A neutral vacant K site (site 2 of 3) in monoclinic AlK<sub>3</sub>O<sub>3</sub> (C2/m) (28 atoms/cell) was studied in B3PW91, where its theoretical gap between the highest occupied and lowest unoccupied levels equals 0.000 eV, its net spin magnetization integrated over the cell equals 1 μ_B and its maximum site-projected spin moment equals 0.232 μ_B.

Within HSE, a neutral vacant Al site (site 4 of 4) in monoclinic Al<sub>4</sub>AsIn<sub>4</sub>P<sub>7</sub> (Pm) (32-atom cell, chemical potentials of the pure elements) (remark: doubtful: it includes the strain energy of another functional's geometry) is found to have a formation energy E<sub>f</sub> of 5.5 eV.